DFT results

Compound & Case & Method & Remark & Result \\
\hline
α-cristobalite SiO2(101) with 4.9 single silanols per nm² & O atom (in ClHOSb; bonded to H and Sb; accepting an H bond from O, donating an H bond to O) of the adsorbed product of the step O-SbCl2* + H2O → O-SbCl(OH)* + HCl (earlier: SbCl3 binds at O-H and loses Cl as HCl), coverage 0.61 per nm² & r2SCAN ΔSCF on r2SCAN+rVV10 geometries & not checked against measurements; the product may have lower forms & O 1s CLS in the initial-state approximation, relative to O bonded to 2 H in an isolated H$_2$O molecule 0.79 eV \\
hydroxylated hexagonal La$_2$O$_3$(0001) (10.0 OH/nm²) & O atom (in C4H10AlO; bonded to C and Al, and to La of the surface; accepting 2 H bonds from O) of the adsorbed product of the step O-H* + AlMe2(OiPr) → O-AlMe(OiPr)* + CH4, coverage 0.83 per nm² & r2SCAN ΔSCF on r2SCAN+rVV10 geometries & not checked against measurements; one of several forms of this termination; the surface is metastable, as it has a lower form; the product may have lower forms & initial-state part of the O 1s shift (relative to O bonded to C and Al in gaseous AlMe2(OiPr)) -0.62 eV \\